PW91 run on Ta3Si3C5 (space group Cm) finished: electronic DOS in a window of about ±0.4 eV centered on the Fermi energy = 0.185 states/eV per atom
r²SCAN run on Zr3Mo3C2N4 (space group P3m1) finished: electronic DOS in a window of about ±0.4 eV centered on the Fermi energy = 0.438 states/eV per atom
vdW-DF-C09 run on WAsI (space group Pm), -4.5% biaxial strain in the (001) plane, other dimensions held finished: electronic DOS in a window of about ±0.4 eV centered on the Fermi energy = 0.473 states/eV per atom, E(ε) − E(0) = 63.12 meV atom⁻¹, ⟨σ∥⟩ (tension positive) = -11.14 GPa
GGA-PBE run on Pb3Au2O5F2 (space group I4/mmm) finished: electronic DOS in a window of about ±0.4 eV centered on the Fermi energy = 0.140 states/eV per atom
LDA run on Hf2WTaO8 (space group Cmmm), -3% biaxial strain in the (001) plane finished: electronic DOS in a window of about ±0.4 eV centered on the Fermi energy = 0.533 states/eV per atom, ⟨σ∥⟩ (tension positive) = -10.38 GPa
WC run on TaNbCN (space group P3m1), at the lattice parameters of TaMoCN finished: electronic DOS in a window of about ±0.4 eV centered on the Fermi energy = 0.471 states/eV per atom
GGA-PBEsol run on hafnium vanadium titanium silicide (HfV2TiSi8) (space group Cm), +1% biaxial strain parallel to (001), zero out-of-plane strain finished: electronic DOS in a window of about ±0.4 eV centered on the Fermi energy = 0.482 states/eV per atom, E(ε) − E(0) = 2.655 meV atom⁻¹, ⟨σ∥⟩ (tension positive) = 2.989 GPa
PBE+D3(BJ) run on VPt3SSe7 (space group P3m1) finished: electronic DOS in a window of about ±0.4 eV centered on the Fermi energy = 0.372 states/eV per atom, spin polarization near the Fermi level = 56.06 %, maximum local spin moment = 1.428 μ_B
r²SCAN+D3(BJ) run on titanium tin selenide (TiSn3Se8) (space group P2/m), +2.25% biaxial strain parallel to (100), zero out-of-plane strain finished: electronic DOS in a window of about ±0.4 eV centered on the Fermi energy = 0.236 states/eV per atom, E(ε) − E(0) = 10.23 meV atom⁻¹, ⟨σ∥⟩ (tension positive) = 2.769 GPa
rVV10 run on W3NbSSe7 (space group P3m1) finished: electronic DOS in a window of about ±0.4 eV centered on the Fermi energy = 0.218 states/eV per atom
GGA-PBEsol run on LaB12Ge (space group P4/mmm) finished: electronic DOS in a window of about ±0.4 eV centered on the Fermi energy = 0.131 states/eV per atom
GGA-PBEsol run on Al8C3Si3 (space group Cm), +2% (001) biaxial strain finished: electronic DOS in a window of about ±0.4 eV centered on the Fermi energy = 0.228 states/eV per atom, E(ε) − E(0) = 5.404 meV atom⁻¹, ⟨σ∥⟩ (tension positive) = 2.049 GPa
SCAN run on hafnium zirconium niobium oxide (Hf2ZrNbO8) (space group Pmm2) (remark: doubtful) finished: electronic DOS in a window of about ±0.4 eV centered on the Fermi energy = 0.252 states/eV per atom
r²SCAN run on aluminum hafnium zirconium carbide (Al4HfZrC5) (space group R3m), -1% (11-20) biaxial strain finished: electronic DOS in a window of about ±0.4 eV centered on the Fermi energy = 0.136 states/eV per atom
GGA-PBEsol run on CoFe (space group R-3m) finished: electronic DOS in a window of about ±0.4 eV centered on the Fermi energy = 1.212 states/eV per atom, spin polarization near the Fermi level = -46.75 %, maximum local spin moment = 2.507 μ_B; vs expt.: CoFe (Pm-3m): ordered moment = 2.8 μB (for Fe, ordered alloy, approximate, neutron diffraction and magnetization)
LDA run on AlB2As3 (space group P-6m2) finished: electronic DOS in a window of about ±0.4 eV centered on the Fermi energy = 0.264 states/eV per atom